La2Pt4AuAl3 [P-4m2]
functional: r2SCAN
position of the reflectivity dip: 460 nm
reflectance at the dip: 39 %

MoPd2Pt [I4/mmm]
functional: r2SCAN
position of the reflectivity dip: 740 nm
reflectance at the dip: 64 %

Sc3Ru2Ga [P4/mmm]
functional: r2SCAN
position of the reflectivity dip: 400 nm
reflectance at the dip: 43 %

Bi6VO12 [R-3]
functional: r2SCAN
position of the reflectivity dip: 450 nm
reflectance at the dip: 16 %

Ca2GaSi [P21/m]
functional: r2SCAN
position of the reflectivity dip: 490 nm
reflectance at the dip: 38 %

HfRuIrGa [F-43m]
functional: r2SCAN
position of the reflectivity dip: 450 nm
reflectance at the dip: 41 %

Ti5CuSb3 [P6_3/mcm]
functional: r2SCAN
position of the reflectivity dip: 410 nm
reflectance at the dip: 38 %

YbGa4Ge2 [I4cm]
functional: r2SCAN
position of the reflectivity dip: 490 nm
reflectance at the dip: 61 %

Mg4NiPt2 [R-3m]
functional: r2SCAN
position of the reflectivity dip: 550 nm
reflectance at the dip: 55 %

V6CrSn [Pm-3]
functional: r2SCAN
position of the reflectivity dip: 440 nm
reflectance at the dip: 56 %

TaNiPtCu [I-4m2]
functional: r2SCAN
position of the reflectivity dip: 440 nm
reflectance at the dip: 50 %

La5Se5S [C2/m]
functional: r²SCAN+rVV10
position of the reflectivity dip: 670 nm
reflectance at the dip: 8 %

Hf2Ni2Bi [P4/mbm]
functional: r2SCAN
position of the reflectivity dip: 490 nm
reflectance at the dip: 50 %

Ru2Ir3 [P2_1/m]
functional: r2SCAN
position of the reflectivity dip: 630 nm
reflectance at the dip: 63 %

Hf4SiN3 [P6_3/mmc]
functional: r2SCAN
position of the reflectivity dip: 500 nm
reflectance at the dip: 65 %

Mg6Ag5 [Immm]
functional: r2SCAN
position of the reflectivity dip: 560 nm
reflectance at the dip: 71 %

Ca2CuSi [R3m]
functional: r²SCAN+rVV10
position of the reflectivity dip: 480 nm
reflectance at the dip: 38 %

CaSbAs [Cmcm]
functional: r²SCAN+rVV10
position of the reflectivity dip: 410 nm
reflectance at the dip: 39 %

Hf4C3N [R-3m]
functional: r2SCAN
position of the reflectivity dip: 610 nm
reflectance at the dip: 27 %

La5Si3O [P6_3/mcm]
functional: r2SCAN
position of the reflectivity dip: 710 nm
reflectance at the dip: 38 %

Mg9In2Ga [P4/mmm]
functional: r2SCAN
position of the reflectivity dip: 520 nm
reflectance at the dip: 79 %

Cu3AgZn2 [C2/m]
functional: r2SCAN
position of the reflectivity dip: 440 nm
reflectance at the dip: 48 %

La6AgSe5 [C2/m]
functional: r²SCAN+rVV10
position of the reflectivity dip: 520 nm
reflectance at the dip: 15 %

Ca2Pd6B [Fm-3m]
functional: r2SCAN
position of the reflectivity dip: 460 nm
reflectance at the dip: 45 %